Computed values

Formula & Symmetry & System & Method & Remark & Result \\
\hline
Ni$_4$Mg$_2$In$_5$Sn & P$\bar{4}$2m & - & DFT-LDA & - & density of states within about 0.4 eV of the Fermi level 0.473 states/eV per atom; energy of mixing from Ni4Mg3In5 and Ni4In5Sn3 in the P-43m structure -3.157 meV/atom \\
SnFe$_3$Ge$_2$ & P6/mmm & -1.5% uniaxial strain along [11-20] & r2SCAN meta-GGA & - & volume 15.6 Å³ per atom \\
TiNb$_2$Cr & P4/mmm & on the lattice of TiV2Cr & r2SCAN meta-GGA & without LO-TO splitting & highest zone-center phonon frequency 339 cm⁻¹ \\
Y$_4$P$_3$Se & I4/mmm & - & r2SCAN meta-GGA & - & lattice constant a 5.695 Å; lattice constant c 11.40 Å; density 4.740 g/cm³; mean distance to the nearest neighbour 2.817 Å \\
Ge$_3$Sn$_2$C$_3$ & Fmm2 & - & HSE12+SOC & - & calculated smallest direct gap 0.675 eV \\
CuBi$_3$O$_6$ & P2/m & - & r2SCAN meta-GGA & doubtful: two programs disagree under PBEsol & mean electron effective mass 4.55 electron masses \\
Nb$_4$Mo$_3$Ir & Pmmm & - & MACE-MPA-0 (machine-learned potential) & - & lowest optical phonon at the zone centre (negative if imaginary) 80.29 cm⁻¹ \\
RbYSSe & R3m & - & PET-OMAD-S+D3(BJ) (machine-learned potential) & - & formation energy -1.93 eV per atom \\